Q: What does r²SCAN+rVV10 give for AgBi2S4 (Fd-3m)?
A: The permittivity at 633 nm (ε1) is 12 and the permittivity at 633 nm (ε2) is 3.1.